Crystal & Space group & System & Theory & DOS near EF (about ±0.2 eV) [states/eV per atom] \\
\hline
orthorhombic BaAuGa2 & Cmcm, No. 63 & - & HSE12s & 0.426 \\
orthorhombic Rh3AgCu2Al2 & Pmmm, No. 47 & -0.8% uniaxial strain along [010] & AM05 & 0.360 \\